According to PBE+U, monoclinic Ag5 Fe1 Ge2 O8 in C2 has an energy of formation of -1.13 eV/atom.
At the GGA-PBE level, monoclinic ordered Hf0.5Zr0.5O2 in P21/c (remark: doubtful: it includes the strain energy of another functional's geometry) shows an energy of formation of -3.47 eV/atom.
According to r²SCAN, β-carborundum has an energy of formation of -0.36 eV/atom. As measured, SiC (F-43m) has a formation enthalpy of -65.3 kJ/mol (β, cubic, 298 K).
According to GGA-PBEsol, rhombohedral ordered ScIn0.5Ga0.5Se3 in R3 has an energy of formation of -1.02 eV/atom.